Simulation summary

When P on O's site in monoclinic HfO2 (space group P21/c) (on the O site with 3 Hf neighbours at a mean 2.08 Å, net spin 1 μB at charge +2 and 0 μB at charge +1, in a metastable form at charge +1) is calculated with r2SCAN meta-GGA (remark: it has rearranged away from the named sites; one charge is never the lowest (negative U); such energies were too low in their lab check), the vertical PL energy, conduction band electron captured by the defect at q = +2 is 1.72 eV and the vertical photoionization energy for electron emission from charge state +1 is 3.56 eV. When the B–Ni complex (B_Si–Niᵢ) in diamond cubic elemental silicon (space group Fd3̄m) (net spin moment: 1 μB for charge 0, 0 μB for charge -1) is calculated with DD-r²SCAN (remark: such values missed their lab check), the vertical PL energy, conduction band electron captured by the defect at q = 0 is 0.70 eV, the vertical photoionization energy for electron emission from charge state -1 is 0.91 eV, the vertical emission energy for radiative capture of a hole by the defect in charge state -1 is 0.23 eV and the Franck-Condon photoionization energy for hole release from charge 0 is 0.45 eV. We ran HISS on the S–vacancy complex (S_O–V_O) in low quartz (silicon(IV) oxide) (spin magnetic moments of 1 and 0 μB in charge states +1 and 0, respectively, metastable in charge state +1) (remark: one charge is never the lowest (negative U); such values missed their lab check) and found that its vertical PL energy, conduction band electron captured by the defect at q = +1 is 5.51 eV, its vertical photoionization energy for electron emission from charge state 0 is 7.78 eV, its vertical emission energy for radiative capture of a hole by the defect in charge state 0 is 1.19 eV and its Franck-Condon photoionization energy for hole release from charge +1 is 3.46 eV. When an Ir-for-Ga substitution in wurtzite gallium mononitride (space group P6₃mc) (net spin moment: 1 μB for charge +1, 2 μB for charge 0) is calculated with r2SCAN meta-GGA (remark: such energies were too low in their lab check), the vertical PL energy, conduction band electron captured by the defect at q = +1 is 0.33 eV, the vertical photoionization energy for electron emission from charge state 0 is 1.47 eV, the vertical emission energy for radiative capture of a hole by the defect in charge state 0 is 0.90 eV and the Franck-Condon photoionization energy for hole release from charge +1 is 2.04 eV. We ran r2SCAN meta-GGA on an O-for-C substitution in 4H-carborundum (at a hexagonal (h) C lattice site, total spin moment 0 μB in the +2 charge state and 1 μB in the +1 charge state) (remark: such energies were too low in their lab check) and found that its vertical PL energy, conduction band electron captured by the defect at q = +2 is 0.51 eV, its vertical photoionization energy for electron emission from charge state +1 is 1.56 eV, its vertical emission energy for radiative capture of a hole by the defect in charge state +1 is 1.05 eV and its Franck-Condon photoionization energy for hole release from charge +2 is 2.10 eV.